Simulation summary

[r2SCAN on HSE06 geometries] silicon (Si), Al_Si-Ni_i, charge 0, spin 1/2, about Cs symmetry, nucleus: Si with 1 Ni at 2.31 Å, 3 Si at 2.34 to 2.37 Å and 1 Al at 2.56 Å, 2.31 Å from the atom with the most spin, mean of 2 alike (remark: the isotropic part lacks core polarization): A_iso(²⁹Si) = -10.7 MHz, ²⁹Si anisotropic HFCC A_aniso (A∥ = A_iso + 2A_aniso) = -11.3 MHz